When trigonal In2Ag3Ni [No. 164] is calculated with AM05, the electronic density of states near the Fermi level (within about 0.2 eV) is 0.329 states/eV per atom.